* Ta7Ge (space group Pm-3): WC formation energy -0.11 eV/atom
* 1T-PtS2: SevenNet-l3i5 (machine-learned potential) (remark: doubtful: it includes the strain energy of another functional's geometry) formation energy -0.34 eV/atom [experiment: formation enthalpy = -26 kcal/mol (298 K)]
* SbAlAs2 (space group P3m1): rSCAN formation energy -0.14 eV/atom
* SiSeS (space group Pbcm), Pbcm configuration, 33% heteroatomic pairs: rev-vdW-DF2 (remark: doubtful: it relaxed to a cell whose proportions differ from the given one's by over 8%) formation energy -0.55 eV/atom